First-principles data

Task: estimate the r²SCAN+rVV10 result for a surface Al atom (bonded to H and 9 Al; level with the adsorbate-free surface's top heavy atom) beside the adsorbed product of the step B2H6 → H* + B2H5* (B2H6 dissociates at its B-H bond) on bare Al(111) (coverage 0.91 per nm²) (remark: the product may have lower forms).
Answer: bond length Al-H 1.82 Å, shortest bond length Al-Al 2.76 Å and longest bond length Al-Al 3.00 Å

Task: estimate the PBEsol at r²SCAN's lattice result for the H–Al complex ($\mathrm{H_{i}}$–$\mathrm{Al_{Zn}}$) in zinc-blende ZnSe (charge 0, C3v symmetry).
Answer: bond length Al-H (at the defect, 64-site cell, one k-point) 1.649 Å